DFT-PBEsol run on Ti3WAl2 [No. 164] finished: theoretical band gap = 0.00 eV
DD-PBE0 run on HfZrN2O [No. 107] finished: theoretical smallest valence-to-conduction band gap at the same k-point = 3.334 eV
r²SCAN+SOC run on ScIr2Pb [No. 225] finished: magnetization M = 0.24 μB/atom
DFT-r2SCAN run on CdMnSn [No. 129] (remark: not the ground state) finished: N(E) within ~0.4 eV of EF = 0.517 states/eV per atom, highest spin moment of any atom = 4.041 Bohr magnetons